Calculated properties

r2SCAN+rVV10 run on Y3MgONSe3 [P21/m], (10-3) surface finished: specific surface energy = 0.90 J/m^2
SCAN run on titanium iridium oxide (TiIrO₄) [Cmmm, No. 65] finished: D_calc = 7.98 g/cc, density of states at the Fermi level = 0.24 per eV per atom
r2SCAN meta-GGA run on anticotunnite Li₂O, (001) facet finished: specific surface energy = 0.71 J/m^2
r2SCAN+rVV10 run on calcium silver gallium telluride (Ca₂AgGaTe₄) [P2₁/m, No. 11] finished: compression modulus = 36 GPa
r2SCAN meta-GGA run on BiAlO3 [Pcca], (101) surface finished: specific surface energy = 0.60 J/m^2
r2SCAN meta-GGA run on sodium scandium zirconium sulfide (Na₃Sc₈Zr₃S₁₆) [R3m, No. 160] finished: volume per atom = 19.8 Å^3/atom
r2SCAN meta-GGA run on TiTa₂CN₂ [P6₃mc, No. 186] finished: formation energy per atom = -1.31 eV/atom
RPA on RPBE's orbitals, for r2SCAN's lowest face run on NbZnAl₂ intermetallic [P4/mmm, No. 123] finished: RPA surface energy = 1.36 J/m^2
r2SCAN meta-GGA run on langasite-type La₃Ga₅HfO₁₄ finished: rigidity modulus = 49 GPa, Young's modulus of elasticity = 131 GPa
r2SCAN+rVV10 run on SiB₄CP₄ [Cm, No. 8] finished: net magnetic moment μ = 0.00 Bohr magnetons per atom
G₀W₀@r2SCAN run on calcium scandium aluminum oxide (Ca₂ScAlO₅) [Pnma, No. 62] finished: calculated E_g^G₀W₀ = 5.94 eV
r2SCAN meta-GGA run on HfTi₂Al intermetallic [Cmcm, No. 63], (001) facet finished: workfunction = 4.40 eV
HSE06 hybrid DFT run on Fe₃O₃(AsO₄) [R3m, No. 160] finished: calculated bandgap = 3.88 eV
r2SCAN meta-GGA run on NiPd₂Pt₂ intermetallic [I4/mmm, No. 139] finished: D_calc = 15.38 g/cc, signed distance to the hull of all other phases (positive above) = 0 meV/atom, cohesive energy per atom = 4.94 eV/atom, density of states at the Fermi level = 0.83 per eV per atom
r2SCAN meta-GGA run on Ce₇Y₂Pt₂Pa₂O₂₄ [Immm, No. 71] finished: compression modulus = 183 GPa
DD-r2SCANH with spin-orbit coupling run on La₂AgPO₂ [P3m1, No. 156] finished: calculated bandgap = 0.60 eV